{"compound": "amorphous SiO2 slab carrying 4.1 F atoms per nm² of surface", "system": "etch step (*O)2SiF2 + HF(g) + H2O(g) → (*O)SiF3 + *OH + H2O(g) (HF breaking the Si-O back bond, with H2O as the proton's relay; once the site has reacted with 1 HF), at the silicon atom that originally has 1.56 and 1.57 Å Si-F bonds and 1.60 and 1.60 Å Si-O bonds, losing the 1.60 Å bond, 1.45 nm² per cell", "method": "r²SCAN+rVV10", "remark": "one patch of a glass that a learned potential made; one site of one small amorphous model; the saddle covers only a later part of the step; the surface is metastable, as it has a lower form", "zero-point correction to the activation barrier (from the adsorbed state) [eV]": 0.02, "zero-point correction to the transition-state energy (relative to the separated reactants) [eV]": 0.20}